{"compound": "BaYLiS₃", "space_group": "P2₁/m", "method": "DFT (PBEsol)", "remark": "doubtful", "harmonic average of the effective mass of holes over crystal directions [m0]": 1.004}